DFT results

r2SCAN+rVV10 gives orthorhombic Rb$_{2}$PbBr$_{4}$ in #61 an E$_{form}$ of -1.57 eV/atom.